{"compound": "HfS₂Cl₂(001)", "space_group": "P-1, No. 2", "method": "r2SCAN+rVV10", "VBM depth below vacuum (semi-local functional) [eV]": 6.27, "electron affinity at the semilocal level [eV]": 4.31}
{"compound": "zircon-type DyVO₄", "method": "r²SCAN", "theoretical density [g/cc]": 5.80, "formation energy with respect to competing phases [meV/atom]": -203}
{"compound": "NV⁻ centre with side-site Sn and back-site Ge in (+0.9, +2, −1.6)%-strained 3C-SiC", "method": "r2SCAN energies of spin-polarised determinants", "triplet-to-singlet excitation energy [eV]": 0.12}
{"compound": "Ca₂(PF₆)₂ClF", "space_group": "P-1, No. 2", "method": "PBEsol, at the excited state's structure", "energy depth of the 5d state of trivalent cerium below the conduction-band edge [eV]": 1.78}
{"compound": "KLa₃P₂Te₂", "space_group": "R-3m, No. 166", "method": "r2SCAN+rVV10", "theoretical density [g/cc]": 4.95, "formation energy with respect to competing phases [meV/atom]": 37, "crystal binding energy relative to isolated atoms [eV/atom]": 4.96}
{"compound": "ZrPtGe", "space_group": "F-43m, No. 216", "method": "r²SCAN", "clamped-ion permittivity ε∞ computed with the r2SCAN functional": 15.72}
{"compound": "NaErMgCl₆", "space_group": "C2, No. 5", "method": "r2SCAN+rVV10", "atomic volume [Å^3/atom]": 25.9}
{"compound": "Ba₂Cu₂O₃", "space_group": "C2/m, No. 12", "system": "N_O center", "method": "r²SCAN", "HR factor of the defect": 10.0, "width of the acceptor-related luminescence band at room temperature [eV]": 0.40}
{"compound": "ReIrCd₂B₂(0001)", "space_group": "P-3m1, No. 164", "method": "r2SCAN+rVV10", "E_surf [J/m^2]": 0.40}
{"compound": "Ca₂ZrS₄", "space_group": "Cmmm, No. 65", "system": "ion: Ca, by: vacancy, directions: 1", "method": "r2SCAN (on a learned potential's structures, which DFT didn't relax again where its forces were small, with any size correction from that potential's own relaxations)", "calcium vacancy migration energy [eV]": 0.91}
{"compound": "Heusler Au2ZrIn", "space_group": "Fm-3m", "system": "(211) surface", "method": "r²SCAN", "work function φ [eV]": 4.12}
{"compound": "Y₂Zr₄C₃N₃", "space_group": "P-3m1, No. 164", "method": "r²SCAN", "atomic volume [Å^3/atom]": 13.4}
{"compound": "Te–Al in 3 µm of silicon, doped to 1.2e15 cm⁻³", "method": "VASP (PBE, full mesh)", "first level above the VBM [eV]": 0.866, "E_CBM − E(last level) [eV]": 0.288, "log₁₀ Jd [A/cm²]": -19.9}
{"compound": "20 µm of 4H-Al3InN4, doped to 4e15 cm⁻³", "method": "GGA-PBEsol", "energy above the parent binary compounds [meV/atom]": 97.3}
{"compound": "diamond (C) doped with boron to 10^20.27 cm⁻³ at a growth temperature of 1600 °C", "method": "HSE06 (33% exact exchange in cubic BN) defect energies in mass action", "log10 p (cm^-3)": 19.44, "log10 of the solid solubility limit in atoms/cm³": 19.65, "solute supersaturation Δμ [eV]": 0.481}
{"compound": "NaBaScGe₂O₇", "space_group": "P-1, No. 2", "method": "GGA-PBEsol", "formation energy [eV/atom]": -2.42}
{"compound": "LiGdCu₂P₂", "space_group": "P-3m1, No. 164", "method": "r²SCAN", "remark": "the magnetic order is undecided", "net magnetic moment μ [Bohr magnetons per atom]": 1.17}
{"compound": "TbNi₂P₂", "space_group": "I4/mmm, No. 139", "method": "r²SCAN", "formation energy [eV/atom]": -1.11}
{"compound": "GdNiGe", "space_group": "Pnma, No. 62", "method": "r²SCAN", "theoretical density [g/cc]": 8.87, "formation energy with respect to competing phases [meV/atom]": -25, "crystal binding energy relative to isolated atoms [eV/atom]": 4.95, "DOS at EF [per eV per atom]": 0.64}
{"compound": "WS2 with 50% WSe2, doped with 10^20.66 cm⁻³ Nb, grown at 650 °C with anion share 0.3", "method": "VASP (PBEsol with hybrid band edges)", "log10 p (cm^-3)": 20.66, "log10 of the solid solubility limit in atoms/cm³": 20.21, "solute supersaturation Δμ [eV]": 0.328}
{"compound": "PbTi₂SnO₆", "space_group": "P1, No. 1", "method": "r2SCAN+rVV10", "theoretical density [g/cc]": 6.00, "formation energy with respect to competing phases [meV/atom]": 37, "crystal binding energy relative to isolated atoms [eV/atom]": 5.93}
{"compound": "Si: silicon with 1 B and 2 O added, and 2 Si removed, in charge state −1, structure 8866b2", "method": "Our DFT code (PBEsol)", "energy relative to the starting structure [eV]": -0.25}
{"compound": "Ce₂H(NH₂)N₂", "space_group": "Pm, No. 6", "method": "r2SCAN+rVV10, from the elastic constants", "polycrystalline P-wave velocity VP [km/s]": 5.12, "polycrystalline transverse sound velocity [km/s]": 2.80, "Debye temperature (TD) derived from the elastic tensor [K]": 400}
{"compound": "Li2BaCaH6", "space_group": "Fm-3m", "method": "HSE06", "calculated smallest direct band-gap energy Eg,dir [eV]": 2.82}
{"compound": "TiGeSi2O8", "space_group": "P-4m2", "method": "r2SCAN+rVV10", "formation energy [eV/atom]": -2.58}
{"compound": "ZIF (M = Be, 2-position = H, 4,5-positions = Cl)", "method": "PBE perturbation theory with r2SCAN-D4 force constants", "εs": 2.52}
{"compound": "NaBaP(11-20)", "space_group": "P-62m, No. 189", "method": "r2SCAN+rVV10", "remark": "may be polar", "E_surf [J/m^2]": 0.76}
{"compound": "NiCu₃Al₇", "space_group": "Cm, No. 8", "method": "r²SCAN", "theoretical density [g/cc]": 4.44, "formation energy with respect to competing phases [meV/atom]": 25, "crystal binding energy relative to isolated atoms [eV/atom]": 4.07, "DOS at EF [per eV per atom]": 0.20}
{"compound": "Rb₃BaH₅", "space_group": "P-3m1, No. 164", "method": "r²SCAN", "formation energy [eV/atom]": -0.37}
{"compound": "Ac₈(AsO₃)₇(AsO₄)", "space_group": "Pm, No. 6", "method": "r²SCAN", "formation energy [eV/atom]": -2.68}
{"compound": "CaRuSiH", "space_group": "P4/nmm, No. 129", "method": "r2SCAN+rVV10", "atomic volume [Å^3/atom]": 16.2}
{"compound": "HO–Si–Si–H dimers at +1.5% strain", "method": "GGA-PBE", "combined strain and steric hindrance energy [eV per dimer]": 0.03, "ionisation potential [eV]": 4.35}